DFT results

PBEsol run on ZnTa2O6 (#5) finished: formation energy = -2.56 eV/atom
HSE06 run on In3Al3P5As (P1) finished: calculated largest energy gap near the Fermi level = 2.212 eV, calculated energy gap between occupied and unoccupied states = 2.212 eV
MGGAC run on tetragonal SrCuO2, Mo dopant on a Sr site (Mo_{Sr}), 1 out of 8 finished: DOS near E_F (about ±0.4 eV) = 0.155 states/eV per atom, spin polarization near E_F = 0.10 %, largest on-site spin moment = 1.738 μ_B
r²SCAN run on Zr4NiGa (I422), (100) surface, 13.3 Å film finished: mean distance to the closest neighbouring atom = 2.696 Å, film thickness t from the outermost nuclear positions = 11.72 Å, min. internuclear distance = 2.572 Å